* monoclinic Ca2Pt2Ga in C2/c: r²SCAN ΔEf -1.05 eV per atom
* K2AuAs in Cmcm, start: r²SCAN: G0W0 from r2SCAN minimum direct G0W0 band gap (r2SCAN starting point) 1.96 eV, minimum direct gap minus fundamental gap from G0W0 on top of r2SCAN 0.05 eV
* cubic PaNiIn in F-43m, temperature: 300: Boltzmann equation in PET-OMat (on a structure that the potential relaxed and DFT didn't) Λ50 at 300 K (phonon BTE, MLIP) 26.9 nm
* hexagonal silver bromide (AgBr) in P63/mmc: r²SCAN density ρ 6.42 g/cm³, decomposition energy (negative if stable) 58 meV/atom, E_coh 2.50 eV per atom; vs experimental value: AgBr (Fm-3m): density 6.48 g/cm³ (298 K); AgBr (NaCl type, Fm-3m): cohesive energy 118.7 kcal/mol